DFT results

| crystal | space group | case | theory | result |
|---|---|---|---|---|
| ordered Cd₀.₈Hg₀.₂S | P6₃mc, #186 | - | Stillinger-Weber (force field) | lowest ω_opt(Γ) (< 0 if imaginary) 23.91 cm^-1 |
| ordered Sn₀.₆₂₅Ge₀.₃₇₅O | Imm2, #44 | - | rVV10 | lowest ω_opt(Γ) (< 0 if imaginary) -51.73 cm^-1 |
| NaLaPI | P4/mmm, #123 | - | DFT-PBE | lowest ω_opt(Γ) (< 0 if imaginary) -66.60 cm^-1 |
| AlBNSb | P6̄m2, #187 | - | PET-MAD-S 1.6+D3(BJ) (machine-learned potential) | lowest ω_opt(Γ) (< 0 if imaginary) -181.9 cm^-1 |
| TiGeSi₄N₈ | F4̄3m, #216 | - | DFT-PBEsol | lowest ω_opt(Γ) (< 0 if imaginary) 261.3 cm^-1; mean clamped-ion dielectric constant 6.818; directionally averaged long-wavelength refractive index 2.611; extraordinary minus ordinary refractive index 0.000 |
| ordered GaTe₀.₅Se₀.₅ | R3m, #160 | +2% biaxial strain in the (0001) plane, other dimensions held | DFT (LDA) | lowest ω_opt(Γ) (< 0 if imaginary) 50.04 cm^-1 |
| In₄Ga₃Sb₇ | R3m, #160 | R3m order with 29% unlike pairs | PET-OMAD-S (machine-learned potential) | lowest ω_opt(Γ) (< 0 if imaginary) 21.79 cm^-1 |
| HfO₂ | P4₂/nmc, #137 | at 2 GPa | DFT-PBE | lowest ω_opt(Γ) (< 0 if imaginary) 61.99 cm^-1 |
| NaCuSe | P4/nmm | +2% uniaxial strain along [110], other dimensions held | DFT-PBEsol | lowest ω_opt(Γ) (< 0 if imaginary) 42.07 cm^-1 |
| K₂PdBr₄ | P4/mmm, #123 | - | DFT-PBEsol | lowest ω_opt(Γ) (< 0 if imaginary) 47.34 cm^-1 |
| cubic perovskite SnHfO₃ | - | - | DFT-PBE | lowest ω_opt(Γ) (< 0 if imaginary) -155.6 cm^-1 |
| wurtzite GaAs | - | - | DFT (r2SCAN) | lowest ω_opt(Γ) (< 0 if imaginary) 60.22 cm^-1 |